DFT results

Within r2SCAN+rVV10, Cs6BrF5 (space group C2/m) is found to have a CBM effective mass of 0.42 m_e.
Within DFT-r2SCAN, LaNbRh2Sb2 (space group Pmn21, no. 31) is found to have a CBM effective mass of 0.70 m_e.
OsOBrCl (space group Imm2, no. 44) was studied in r2SCAN+rVV10, where its CBM effective mass equals 0.33 m_e.
Ca7SCl12 (space group R-3, no. 148) was studied in r2SCAN+rVV10, where its CBM effective mass equals 0.98 m_e.
KSrPuO4 (space group Cm, no. 8) was studied in DFT-r2SCAN, where its CBM effective mass equals 43.00 m_e.
Ba2Cu(BO3)2 (space group C2/m, no. 12) was studied in DFT-r2SCAN, where its CBM effective mass equals 4.50 m_e.
Within DFT-r2SCAN, RbCuZrSe2S (space group Cmcm) is found to have a CBM effective mass of 0.73 m_e.
Within DFT-r2SCAN, NaTlS2O7 (space group P-1, no. 2) is found to have a CBM effective mass of 0.82 m_e.
TlBeMnS3 (space group Cmcm, no. 63) was studied in DFT-r2SCAN, where its CBM effective mass equals 1.30 m_e.
Tl4GeSiS6 (space group P1, no. 1) was studied in r2SCAN+rVV10, where its CBM effective mass equals 0.51 m_e.
C11H9F3N4O2 (space group P-1, no. 2) was studied in r2SCAN+rVV10, where its CBM effective mass equals 17.00 m_e.
Na2Au2P2S6 (space group C2) was studied in DFT-r2SCAN, where its CBM effective mass equals 0.41 m_e.
NaTlNpTe3 (space group P21/m, no. 11) was studied in r2SCAN+rVV10, where its CBM effective mass equals 13.00 m_e.
Within r2SCAN+rVV10, Rb3TeSe (space group P-6, no. 174) is found to have a CBM effective mass of 0.35 m_e.
Within DFT-r2SCAN, La(SeO3)2 (space group P21/c, no. 14) is found to have a CBM effective mass of 15.00 m_e.
BaCrSn2F8 (space group P-1, no. 2) was studied in r2SCAN+U+rVV10, where its CBM effective mass equals 0.86 m_e.
BaCeAgTe2Se (space group Cmcm, no. 63) was studied in r2SCAN+rVV10, where its CBM effective mass equals 0.81 m_e.
Li2SrSiS4 (space group I-42m, no. 121) was studied in DFT-r2SCAN, where its CBM effective mass equals 0.46 m_e.
Within r2SCAN+rVV10, CaYbI4 (space group C2/m) is found to have a CBM effective mass of 0.66 m_e.
Within DFT-r2SCAN, Mn2Ti3S8 (space group C2/m, no. 12) is found to have a CBM effective mass of 0.88 m_e.
Within r2SCAN+rVV10, C10H9N3O2S2 (space group P-1, no. 2) is found to have a CBM effective mass of 4.10 m_e.
TeSeO4 (space group Cc, no. 9) was studied in DFT-r2SCAN, where its CBM effective mass equals 0.57 m_e.
Within r2SCAN+rVV10, Ba2ScInS5 (space group Cmc21, no. 36) is found to have a CBM effective mass of 0.62 m_e.
Within DFT-r2SCAN, Na2Tl2OsO6 (space group C2/m, no. 12) is found to have a CBM effective mass of 0.33 m_e.
Sr2CaPbS4 (space group P2/m, no. 10) was studied in r2SCAN+rVV10, where its CBM effective mass equals 0.49 m_e.
Within r2SCAN+rVV10, MgZrCl6 (space group P-31c, no. 163) is found to have a CBM effective mass of 10.00 m_e.
Within r2SCAN+rVV10, Ag2HgSiTe2Se2 (space group C2, no. 5) is found to have a CBM effective mass of 0.15 m_e.
Within DFT-r2SCAN, FrRbHgF4 (space group I4mm) is found to have a CBM effective mass of 0.58 m_e.
LaYNBr3 (space group C2/m, no. 12) was studied in r2SCAN+rVV10, where its CBM effective mass equals 1.60 m_e.
Within DFT-r2SCAN, FrIn(SO4)2 (space group C2/m) is found to have a CBM effective mass of 0.66 m_e.
Within DFT-r2SCAN, Ag3SF (space group R3, no. 146) is found to have a CBM effective mass of 0.32 m_e.
BaSr(SeO3)2 (space group R-3) was studied in DFT-r2SCAN, where its CBM effective mass equals 2.40 m_e.